According to HSE06@PBE, tetragonal Rb2FBr (P4/mbm) (8 GPa) has a calculated E_gap of 5.85 eV.
At the GW (G0W0 from PBE) level, orthorhombic GeTeO4 (Cmmm) (15 GPa) shows a calculated E_gap of 1.08 eV.
At the PBE+D3(BJ) level, trigonal AgSbOTe (P3m1) (4 GPa) shows a cell length a of 3.348 Å, a c-axis length of 24.28 Å, a calculated density of 7.891 g/cm³, an average nearest-neighbor distance ⟨d_NN⟩ of 2.429 Å, a distance from silver to the closest atom in its first coordination shell of 2.306 Å and a longest Ag–neighbour distance in the first coordination sphere of 2.906 Å.
At the SevenNet-l3i5 (machine-learned potential) level, orthorhombic Sr2ZrSnO6 (Pmm2) shows a shear modulus (VRH average) of 63.61 GPa, a VRH-averaged elastic modulus E of 164.8 GPa, a Poisson's ratio (Voigt–Reuss–Hill average) of 0.295, a longitudinal sound velocity v_l (polycrystalline) of 6.279 km/s, a speed of sound (shear waves, polycrystal) of 3.384 km/s and a Debye temperature from elastic wave velocities of 462.5 K.